Al4CuCo (space group #123), Co_Al^{0} defect, 24-atom cell, from the pure elements by MACE-MPA-0 (machine-learned potential) => ΔEf 0.1 eV
Au2O (space group Pn-3m), neutral O vacancy, 24-atom cell, Au-rich by optB88-vdW => ΔEf 0.3 eV